DFT results

compound; space group; method; remark; heat of formation [eV atom⁻¹]; measured
CaMg₂Mn₁₃Tb₂; No. 166; GGA-PBE; -; 0.2; -
Fe3CoMn2; P3m1; PET-OMat-S (machine-learned potential); -; 0.0; -
ordered Zr₀.₂₅Hf₀.₇₅O₂; No. 71; LAK; doubtful: it includes the strain energy of another functional's geometry; -3.9; -
Bi₂GeSb₂Te₇; No. 156; DFT-LDA; doubtful: it includes the strain energy of another functional's geometry; -0.1; -
silane (SiH₄); No. 63; GGA-PBEsol; -; 0.4; -
cubic spinel zinc germanate; No. 227; DFT-LDA; doubtful: it includes the strain energy of another functional's geometry; -1.8; -
AsGaP₂Se₆; No. 146; DFT-LDA; -; -0.1; -
Hf₂NbNiSi₄; No. 6; MACE-MPA-0 (machine-learned potential); -; -0.6; -
AlP₅Sb₄; No. 160; r²SCAN; doubtful: it includes the strain energy of another functional's geometry; 0.1; -
trinickel aluminide (Ni₃Al); No. 225; GGA-PBE; -; -0.4; Ni3Al (Pm-3m): formation enthalpy = -153.1 kJ/mol
Sn2GeSi; P3m1; PW91+SOC; doubtful: it includes the strain energy of another functional's geometry; 0.1; -
SiTi₂; No. 227; GGA-PBEsol; -; -0.1; -
O₆Pb₂SnTi; No. 123; GGA-PBE; -; -1.8; -
Bi₃SbSeTe₅; No. 8; PBE+D3(BJ)+SOC; doubtful: it includes the strain energy of another functional's geometry; -0.2; -
Al₂CPTi₄; No. 164; GGA-PBE; doubtful: it includes the strain energy of another functional's geometry; -0.7; -
C₂TiV; No. 123; DFT-LDA; -; -0.7; -
Co₅Pd; No. 155; SCAN; doubtful: it includes the strain energy of another functional's geometry; 0.0; -
BiNbO₆Sr₂; No. 123; MACE-MPA-0 (machine-learned potential); -; -2.4; -
TiCoGe; P-62m; AM05; doubtful: it includes the strain energy of another functional's geometry; -0.6; -
CdCs₂FeGe₆N₆; No. 225; MACE-MPA-0 (machine-learned potential); -; 0.6; -
ScAlN2; P3m1; GGA-PBE; -; -1.4; -
rock-salt InP; Fm-3m; GGA-PBE; -; 0.0; InP (F-43m): formation enthalpy = -88.7 kJ/mol, or -0.46 eV/atom (298 K)
Cr2WMoN4; P3m1; GGA-PBEsol; doubtful; -0.6; -
AlB2P3; P-6m2; DFT-LDA; -; 0.0; -
SSeW; No. 187; optB86b-vdW; doubtful: it includes the strain energy of another functional's geometry; -0.8; -
ordered W₀.₅Mo₀.₅Co₃; No. 187; PET-OMat-S (machine-learned potential); -; -0.1; -
As2Te2S; R3m; PBE+D3(BJ); -; 0.0; -
Li4AuInSn2; R-3m; PET-MAD-S 1.6 (machine-learned potential); -; -0.4; -
SSb₄SeTe₄; No. 12; revPBE+D3(BJ); doubtful: it includes the strain energy of another functional's geometry; -0.2; -
stannite Cu2MnSnSe4; I-42m; MACE-MPA-0 (machine-learned potential); -; -0.3; -
As₄SSb₂Te₈; No. 12; r2SCAN+rVV10; -; 0.0; -
MoPb₂; No. 180; GGA-PBE; doubtful: it includes the strain energy of another functional's geometry; 0.8; -